Simulation summary

c-In2O3, V_In-Mo_In associate, 6-fold O-coordinated In site (mean distance 2.19 Å) and 6-fold O-coordinated In site (mean distance 2.19 Å), total magnetic moment 0 μB for q = +2 and 1 μB for q = +1, metastable configuration for q = +1; HSE06 + one-dimensional multiphonon theory (remark: one charge is never the lowest (negative U); other routes probably dominate; such values missed their lab check badly, and real capture can be far faster); direct non-radiative multiphonon capture cross-section for electrons at 300 K, defect initially in charge state +2 6.6e-18 cm²; direct non-radiative multiphonon capture cross-section for electrons at 150 K, defect initially in charge state +2 5.6e-18 cm²; direct non-radiative multiphonon capture cross-section for electrons at 450 K, defect initially in charge state +2 6.9e-18 cm²; electron capture coefficient Cn at 300 K by direct multiphonon capture, initial charge state +2 1.7e-10 cm³/s; thermal activation energy of σn near 300 K, electron capture at q = +2 0.01 eV